First-principles data

Ga3InSe2S2 (Cm) was studied in rev-vdW-DF2, where its lattice constant a equals 6.520 Å, its unit-cell parameter b equals 3.766 Å, its lattice parameter c equals 16.02 Å, its ρ_calc equals 4.609 g/cm3, its mean nearest-neighbour distance equals 2.465 Å and its mean nearest-neighbour (NN) distance of indium for a coordination number of 4 equals 2.543 Å.

The point defect Al_V in tetragonal zircon BiVO4 (on 1 of 6 sublattice sites) was studied in r2SCAN meta-GGA, where its lattice constant a equals 7.216 Å, its lattice parameter c equals 6.482 Å, its average distance from the dopant site to its 4 nearest neighbors equals 1.785 Å and its volumetric strain based on volume per atom equals -2.128 %.

NbCl3I (C2/m) was studied in rVV10, where its lattice constant a equals 12.63 Å, its unit-cell parameter b equals 7.162 Å and its lattice parameter c equals 8.127 Å.

Within r2SCAN meta-GGA, the point defect Cu_Fe in Ba2FeWO6 double perovskite (Fm-3m) (on 1 of 4 sublattice sites) is found to have a lattice constant a of 8.115 Å, an average distance from the dopant site to its 6 nearest neighbors of 2.168 Å and a volumetric strain based on volume per atom of 0.828 %.

Within r2SCAN meta-GGA, the point defect Mn_Co in Nb2Fe3Co (R-3m) (on 1 of 4 sublattice sites) is found to have a lattice constant a of 4.877 Å, a lattice parameter c of 11.91 Å, an average distance from the dopant site to its 6 nearest neighbors of 2.456 Å and a volumetric strain based on volume per atom of 0.059 %.

The point defect N_O (site 3 of 3) in NaPb2O6I (P21/c) (on 1 of 24 sublattice sites) was studied in HSE06 hybrid DFT, where its lattice constant a equals 6.088 Å, its unit-cell parameter b equals 5.719 Å, its lattice parameter c equals 10.20 Å, its average distance from the impurity site to its closest neighbour equals 1.971 Å and its volumetric strain based on volume per atom equals 0.840 %.

Within HSE06 hybrid DFT, the point defect Ge_N (5-fold site) in Rb2N3I (P4/mbm) (on 1 of 12 sublattice sites) is found to have a lattice constant a of 6.540 Å, a lattice parameter c of 8.236 Å, an average distance from the impurity site to its closest neighbour of 1.806 Å and a volumetric strain based on volume per atom of 7.139 %.

Within r2SCAN meta-GGA, the point defect S_N (site 1 of 6) in Sn2GeSi3N8 (Cm) (on 1 of 16 sublattice sites) is found to have a lattice constant a of 10.20 Å, a unit-cell parameter b of 5.892 Å, a lattice parameter c of 6.014 Å, an average distance from the dopant site to its 4 nearest neighbors of 2.355 Å and a volumetric strain based on volume per atom of 5.656 %.

Within r2SCAN meta-GGA, TiMo2Al2 (P4/mbm) is found to have a lattice constant a of 6.754 Å, a lattice parameter c of 3.390 Å, a ρ_calc of 6.309 g/cm3, a mean nearest-neighbour distance of 2.528 Å and a shortest interatomic distance of 2.444 Å.

The point defect In_Mg (14-fold site) in Mg5PdAl (P4/mmm) (on 1 of 20 sublattice sites) was studied in r2SCAN meta-GGA, where its lattice constant a equals 4.507 Å, its lattice parameter c equals 7.039 Å, its average distance from the dopant site to its 14 nearest neighbors equals 3.161 Å and its volumetric strain based on volume per atom equals 0.369 %.

CuBiIn4Se8 (R3m) was studied in r2SCAN meta-GGA, where its lattice constant a equals 8.071 Å and its lattice parameter c equals 19.69 Å.

Within r2SCAN meta-GGA, Cs3Li3Fe3AsS5 (P1) (far pair) is found to have a lattice constant a of 8.153 Å, a unit-cell parameter b of 9.667 Å, a lattice parameter c of 9.744 Å and a minimum distance between the two arsenic atoms of 5.615 Å.